formula  theory  remark  Cahill–Pohl κ_min at 300 K [W m⁻¹ K⁻¹]  Cahill-Pohl minimum thermal conductivity at high temperature [W m⁻¹ K⁻¹]  longitudinal acoustic (LA) sound velocity vLA [km s⁻¹]  transverse speed of sound [km s⁻¹]
amorphous Al58Si42 oxynitride with 18% N  r²SCAN+rVV10  a learned potential made the glass  1.3  1.7  7.57  4.29